Calculated properties

cubic Y2O3 (Ia-3), vacancy of O next to interstitial H | r²SCAN | trap level E_t − E_v (2-/-) 4.75 eV